We ran DFT (PBEsol) on a Ti vacancy in a stack of amorphous HfO2 between TiN(001) electrodes (4.2 Å inside the electrode from interface 1, at a site bonded to 6 N, 8.6×10¹³ per cm²) (remark: one site in one model; not checked against measurements) and found that its formation energy at the electrode's Fermi level (against hcp Ti) is 3.95 eV. We ran LAK on Al on Ta's site in a stack of amorphous Ta₂O₅ between TiN(001) electrodes with 5.2 more O per nm² (10.0 Å from the electrode's outer plane at interface 1, in the amorphous Ta2O5, at a site bonded to 7 O, 8.6×10¹³ per cm²) (remark: one site in one model; includes a wider rearrangement of the stack; a lone defect's would differ; not checked against measurements) and found that its formation energy at the electrode's Fermi level (against fcc Al and bcc Ta) is 1.44 eV. We ran DFT (r2SCAN) on Al on Zr's site in a stack of amorphous ZrO₂ between TiN(001) electrodes with 5.2 more O per nm² (2.5 Å from the electrode's outer plane at interface 1, at a site bonded to 1 N + 6 O, 8.6×10¹³ per cm²) (remark: one site in one model; includes a wider rearrangement of the stack; not checked against measurements) and found that its formation energy at the electrode's Fermi level (against fcc Al and hcp Zr) is 2.22 eV. When substitutional N_O in the a-Al₂O₃-based stack between TiN(001) electrodes, O excess 5.2 nm⁻² (5.3 Å from the electrode's outer plane at interface 1, in the amorphous Al2O3, at a site bonded to 3 Al, 8.6×10¹³ per cm²) is calculated with hybrid DFT (HSE06) (remark: one site in one model; the defect moves or rebonds away from this site; includes a wider rearrangement of the stack; a lone defect's would differ; not checked against measurements), the formation energy at the electrode's Fermi level (against N2 molecules and O2 molecules) is 4.32 eV. We ran hybrid DFT (HSE06) on La on Hf's site in a stack of monoclinic HfO2(010) between Mo(110) electrodes (5.4 Å from the electrode's outer plane at interface 1, in the monoclinic HfO2, at a site bonded to 7 O, 9.4×10¹³ per cm²) (remark: one site in one model; a hybrid's energy for a metal is a doubtful reference; not checked against measurements) and found that its formation energy at the electrode's Fermi level (against double hcp La and hcp Hf) is 0.93 eV. We ran LAK on Nb_Hf in the a-HfO₂/a-SiO₂ stack between TiN(001) contacts with 1.7 excess O per nm² (2.6 Å from the electrode's outer plane at interface 1 (with the amorphous HfO2), at a site bonded to 1 N + 6 O, 8.6×10¹³ per cm²) (remark: one site in one model; not checked against measurements) and found that its formation energy at the electrode's Fermi level (against bcc Nb and hcp Hf) is 2.66 eV. When Ti on Hf's site in a stack of amorphous HfO₂ between Ru(0001) electrodes (2.8 Å from the electrode's outer plane at interface 1, at a site bonded to 5 O + 3 Ru, 10.5×10¹³ per cm²) is calculated with DFT (r2SCAN) (remark: one site in one model; includes a wider rearrangement of the stack; not checked against measurements), the formation energy at the electrode's Fermi level (against hcp Ti and hcp Hf) is 1.07 eV.